Computed values

freestanding (001)-oriented brookite (Pbca) TiO2 film 6 cation layers thick, 2 adsorbed NH3 per face per 50 Å² surface unit cell, indices based on a 9.2 × 5.4 × 5.1 Å unit cell / r2SCAN+rVV10 (remark: not checked against measurements) / surface stress fxx (x along the 5.44 Å cell edge, tensile > 0): 0.35 N/m / surface stress τ transverse to the 5.44 Å unit-cell edge (τ > 0 tensile): -0.28 N/m / absolute shear surface stress along the 5.44 Å lattice vector: 0.02 N/m